DFT results

r2SCAN+rVV10 predicts that a free-standing (100) slab of monoclinic (P21/c) Hf0.5Zr0.5O2 with 6 cation layers (hafnium and zirconium occupying alternate planes, 1 H2O added to each face of the 27 Å² cell) (remark: not checked against measurements) has an average M–OH bond length for surface OH coordinated to 2 cations of 2.11 Å and a mean Bader charge of surface μ_2-OH of -0.66 e.
r2SCAN+rVV10 predicts that a free-standing (001) slab of tetragonal (P42/nmc) ZrO2 with 6 cation layers (indexing cell 3.6 Å × 3.6 Å × 5.2 Å, HF uptake of 1 per 26 Å² per side) (remark: not checked against measurements; the film left that phase as it relaxed, and what it became depends on the search) has an average M–OH bond length for surface OH coordinated to 2 cations of 2.18 Å and a mean Bader charge of surface μ_2-OH of -0.69 e.
r2SCAN+rVV10 gives a free-standing (010) film of 6 cation layers cut from monoclinic (P21/c) HfO2 (with 2 HCl taken up on each face per 26 Å² cell) (remark: not checked against measurements) an average M–OH bond length for surface OH coordinated to 2 cations of 2.08 Å and a mean Bader charge of surface μ_2-OH of -0.65 e.